Simulation summary

Task: estimate the r2SCAN+rVV10 result for NaInTeS [Cc].
Answer: theoretical smallest valence-to-conduction band separation at the same k-point 2.03 eV and theoretical E_gap with SO coupling 1.96 eV

Q: What does DFT-r2SCAN give for Pd6AgBi2 [C2/m]?
A: The E_form is -0.20 eV per atom.

Task: estimate the DFT-r2SCAN result for Mg5PdAu2In2 [P4/mbm].
Answer: absorption cross section per unit volume of a small sphere in water from 400 to 700 nm 11 μm²/μm³ and absorption cross section per unit volume of a small sphere in water from 700 to 1350 nm 1.9 μm²/μm³

Q: What does DFT-r2SCAN give for Na2CuSi4O10 [P-1]?
A: The electron density-of-states effective mass is 13 m₀, the NC (300 K) is 1.2e+21 cm^-3, the gap to the next-higher conduction band in the same spin channel is 1.83 eV, the valence-band hole effective mass is 34 m₀, the density-of-states mass md* for holes is 17 m₀ and the effective DOS Nv (T = 300 K) is 1.8e+21 cm^-3.

Task: estimate the DFT-r2SCAN result for Ba5Pd2Ag [I4/mcm].
Answer: elastic stiffness constant C11 35.7 GPa, elastic stiffness constant C12 16.0 GPa, elastic stiffness constant C13 14.0 GPa, elastic stiffness constant C33 32.2 GPa, elastic stiffness constant C44 5.9 GPa and elastic stiffness constant C66 10.2 GPa

Q: What does r2SCAN+rVV10 give for CsLiSbCl6 [P312]?
A: The mean Bader charge on cesium atoms is 0.90 e, the mean Bader charge on lithium atoms is 0.91 e, the mean Bader charge on antimony atoms is 1.97 e and the mean Bader charge on chlorine atoms is -0.63 e.

Task: estimate the DFT-r2SCAN result for Ti5Ir4Ga [P4/mmm].
Answer: real dielectric function ε1(633 nm) 4.1 and imaginary relative permittivity (2nk) at 633 nm 14

Q: What does DFT-r2SCAN give for CuZn2MnS4 [I-42m]?
A: The Zn NQCC (absolute value) is 1.35 MHz, the position of the highest-frequency peak in the zinc NQR spectrum is 0.406 MHz, the Vzz(Mn) is -0.40 ×10²¹ V/m², the manganese electric field gradient (EFG) asymmetry parameter is 0.00, the Mn NQCC (absolute value) is 3.18 MHz and the position of the highest-frequency peak in the manganese NQR spectrum is 0.953 MHz.